PBEsol on HSE06 geometries gives a Cr_Si center in 4H-SiC (4H polytype, charge +1, spin 1/2, on the hexagonal site of Si, about C1 symmetry, nucleus: Si with 4 C at 1.87 to 1.91 Å, 3.11 Å from the atom with the most spin) a Voronoi spin population of the atom of 0.013 electrons.
harmonic transition-state theory on rev-vdW-DF2 gives the decomposition CHNH₂* → CNH₂* + H* over Ni-terminated δ-Ni₂Si(100), indexed with b < a < c (remark: this method missed its lab check on barriers) a log10(k_f/s⁻¹) at 200 °C of 7.2, a log10(k_f/s⁻¹) at 300 °C of 8.5, a log10(k_f/s⁻¹) at 400 °C of 9.3 and a log10 of the reverse rate constant in s⁻¹ at 300 °C, per site at unit coverages of 10.3.
RPBE//rev-vdW-DF2 predicts that the reaction RuOF4(g) + 1/3 (CH3)3CNH2(g) → Ru(s) + 2/3 CF2O(g) + 1/3 HCN(g) + 1/3 CO(g) + 1/3 H2(g) + 8/3 HF(g) (remark: this method missed its lab check, putting depositions too far uphill) has a ΔE_elec of reaction of -1.73 eV, a thermodynamic driving force as ΔG of reaction at 200 °C, each gas at 1 bar of -3.93 eV, a thermodynamic driving force as ΔG of reaction at 300 °C, each gas at 1 bar of -4.34 eV and a thermodynamic driving force as ΔG of reaction at 400 °C, each gas at 1 bar of -4.76 eV.
GGA-PBEsol predicts that Ir self-diffusion along the coincidence interface of Ir(111) with Al-terminated α-Al2O3(0001) (matched at 3:1 surface cells, rotated by 30°, Al2O3 strained by -1.1% and -1.1%) (remark: the same calculation in r2SCAN missed its lab check; an idealized interface; the cell's two interfaces act on each other across the thin layer) has a diffusion activation energy along [1̄01], including any defect formation of 3.73 eV, a diffusion activation energy along [12̄1], including any defect formation of 3.73 eV and a change in diffusion activation energy from bulk to boundary (direction of lowest activation energy) of -0.98 eV.